Crystal; Space group; System; Functional; Result
Ti6N5; C2/m; -; DFT (r2SCAN); density of states N(E) averaged over approximately EF ± 0.4 eV 0.409 states/eV per atom
ScNi₂Ge₃ (scandium nickel germanide); I4/mmm; (101)-oriented surface, t_film = 7.7 Å; DFT (PBEsol); density of states N(E) averaged over approximately EF ± 0.2 eV 0.659 states/eV per atom